{"formula": "ordered HfS1.5Se0.5", "case": "neutral hafnium monovacancy (next to 3 S and 3 Se) in a sheet, 36-atom cell", "xc": "r²SCAN+rVV10", "remark": "doubtful", "vacuum work function [eV]": 6.53}
{"formula": "AlIn2Sc5", "sg": "I4/mmm", "case": "(100)-oriented surface, 6.7 Å film", "xc": "HISS", "remark": "doubtful: it includes the strain energy of another functional's geometry", "E_surf [J/m2]": 1.21}
{"formula": "ordered In0.8Al0.2P0.4Sb0.6", "sg": "Cm", "xc": "HISS", "calculated minimum direct band gap [eV]": 0.879}
{"formula": "Eu2H6Ru", "sg": "Fm-3m", "case": "(110)-oriented surface, 10.4 Å film", "xc": "PBEsol", "E_surf [J/m2]": 0.82}
{"formula": "In2Mg6N", "sg": "Fm-3m", "case": "(111)-oriented surface, 10.2 Å film", "xc": "HSEsol", "near-Fermi-level density of states (DOS, window half-width ≈ 0.2 eV) [states/eV per atom]": 0.378}
{"formula": "ordered Ge2.5Si1.5C", "sg": "Imm2", "case": "(010)-oriented surface, 7.3 Å film", "xc": "r²SCAN+SOC", "near-Fermi-level density of states (DOS, window half-width ≈ 0.2 eV) [states/eV per atom]": 0.180}
{"formula": "NbPt6Sn", "sg": "P4/mmm", "case": "neutral tin monovacancy, 32-atom cell, from the pure elements", "xc": "PET-MAD-S 1.6 (machine-learned potential)", "ΔEf [eV]": 1.39}
{"formula": "Te2Ti6Zn", "sg": "P-62m", "case": "(10-10)-oriented surface, 6.1 Å film", "xc": "HSE06", "near-Fermi-level density of states (DOS, window half-width ≈ 0.2 eV) [states/eV per atom]": 0.847}
{"formula": "TiIrSi", "sg": "Pnma", "case": "W substituting for Ti, 1 in 8", "xc": "MVS", "near-Fermi-level density of states (DOS, window half-width ≈ 0.4 eV) [states/eV per atom]": 0.517}
{"formula": "Y2Co4GaGe3", "sg": "C222", "xc": "r²SCAN+SOC", "near-Fermi-level density of states (DOS, window half-width ≈ 0.4 eV) [states/eV per atom]": 0.738}
{"formula": "CaSbO4", "sg": "P-1", "case": "F substituting for O (site 2 of 4), 1 in 16", "xc": "r2SCAN", "calculated energy separation between the highest filled and lowest empty states [eV]": 0.624}
{"formula": "M-type GdO4Ta", "sg": "C2/c", "case": "rhodium substituting for tantalum, 1 in 4", "xc": "DSH", "remark": "doubtful", "calculated largest spacing between adjacent energy levels near the Fermi level [eV]": 2.811}